Simulation summary

Q: What does PBEsol ΔSCF on r²SCAN+rVV10 geometries give for a C atom (bonded to 3 H and C; 3.8 Å above the adsorbate-free surface's top heavy atom; one of 2 alike) of intact adsorbed SiH3(NiPr2) on bare monoclinic HfO2(-111) (coverage 0.76 per nm²) (remark: its lab check passed, but had no case like this; at best metastable, as a reacted form is lower)?
A: The core-level C 1s binding energy (from the vacuum level of the adsorbate-free surface, calibrated to one measured line) is 289.72 eV.

Q: What does HSE06 ΔSCF on r²SCAN+rVV10 geometries give for a C atom (in C8H19HfN2O2; bonded to 2 H, N and C; one of 2 alike) of the adsorbed product of the step O-Hf(NEtMe)3* + AcOH → O-Hf(NEtMe)2(OAc)* + HNEtMe (earlier: Hf(NEtMe)4 binds at O-H and loses NEtMe as HNEtMe) on α-cristobalite SiO₂(101) with 4.9 Q³ silanols/nm² (surface coverage 0.61 nm⁻²) (remark: its lab check passed, but had no case like this; the product may have lower forms)?
A: The core-level C 1s binding energy (from the vacuum level of the adsorbate-free surface, calibrated to one measured line) is 290.59 eV.

Q: What does HSE06 ΔSCF on r²SCAN+rVV10 geometries give for a C atom (in C9H21O3Ti; bonded to 3 H and C; one of 6 alike) of reacted Ti(OiPr)4 (split into C9H21O3Ti (on O and Zr) and C3H7O (on Zr)) on clean (1̄11) face of ZrO₂ in the monoclinic phase (surface coverage 0.56 nm⁻²) (remark: its lab check passed, but had no case like this; other products may be lower)?
A: The core-level C 1s binding energy (from the vacuum level of the adsorbate-free surface, calibrated to one measured line) is 290.02 eV.

Q: What does HSE06 ΔSCF on r²SCAN+rVV10 geometries give for a C atom (bonded to H and 2 C; one of 5 alike) of intact adsorbed aniline on hydroxylated α-Al2O3(1-102), with 4.1 terminal OH and 4.1 bridging OH per nm² (coverage 0.82 per nm²)?
A: The core-level C 1s binding energy (from the vacuum level of the adsorbate-free surface, calibrated to one measured line) is 289.77 eV.

Q: What does RPBE ΔSCF on r²SCAN+rVV10 geometries give for a C atom (bonded to 3 H, and to 2 Co of the surface) of intact adsorbed AlMe2Cl on bare Co(0001) (coverage 1.19 per nm²) (remark: its lab check passed, but had no case like this; partly dissociated, with a bond stretched by over 18%; at best metastable, as a reacted form is lower)?
A: The core-level C 1s binding energy (from the Fermi level, calibrated to one measured line) is 284.05 eV.

Q: What does r²SCAN ΔSCF on r²SCAN+rVV10 geometries give for a C atom (bonded to H, 2 C and Pt) of intact adsorbed Pt(MeCp)Me3 on uncovered (0001) face of ruthenium (surface coverage 0.99 nm⁻²) (remark: its lab check passed, but had no case like this; partly dissociated, with a bond stretched by over 18%; at best metastable, as a reacted form is lower)?
A: The core-level C 1s binding energy (from the Fermi level, calibrated to one measured line) is 283.82 eV.

Task: estimate the r²SCAN ΔSCF on r²SCAN+rVV10 geometries result for a C atom (bonded to H, 2 C and Ru; one of 5 alike) of intact adsorbed RuCpEt(CO)2 on uncovered (110) face of tungsten (surface coverage 0.88 nm⁻²) (remark: its lab check passed, but had no case like this; a charge-transfer final state, so the main line may lie higher).
Answer: core-level C 1s binding energy (from the Fermi level, calibrated to one measured line) 284.90 eV

Task: estimate the HSE06 ΔSCF on r²SCAN+rVV10 geometries result for a C atom (bonded to H, 2 C and Pt) of intact adsorbed Pt(MeCp)Me3 on clean Ge(100)-p(2×2) with buckled dimers (surface coverage 0.78 nm⁻²) (remark: its lab check passed, but had no case like this; partly dissociated, with a bond stretched by over 18%; at best metastable, as a reacted form is lower; less sure, as electrons probably drifted into a level that the hole pulls down).
Answer: core-level C 1s binding energy (from the vacuum level of the adsorbate-free surface, calibrated to one measured line) 289.20 eV